monoclinic MgPb<sub>2</sub>SnSe<sub>2</sub>S<sub>2</sub> (Cm, #8), (1+1) SL / HSE06 / E<sub>form</sub> -0.71 eV/atom
monoclinic CdHgRu<sub>4</sub>P<sub>2</sub> (C2/m, #12), (2+2) SL / r²SCAN / mean bond length at the Hg site for 13-fold coordination 3.021 Å / mean bond length at the Cd site for 13-fold coordination 3.008 Å